Simulation summary

With r²SCAN+rVV10, we obtain for Pt3Hg (space group Pm-3m) an electronic DOS in a window of about ±0.2 eV centered on the Fermi energy of 0.958 states/eV per atom and an avg. Fermi velocity v$_{F}$ of 4.000 10⁵ m/s.